Calculated properties

We ran DFT-PBE on wurtzite aluminum phosphide (space group P6_3mc) and found that its calculated minimum direct energy gap is 2.353 eV. In experiments on AlP (F-43m), the smallest direct gap is 3.62 eV.